Simulation summary

Sc2Au8Ga in Immm, no. 71 was studied in DFT-r2SCAN, where its width of hyperbolic range equals 0.00 eV and its mean interband ε2 from 800 to 2500 nm equals 41.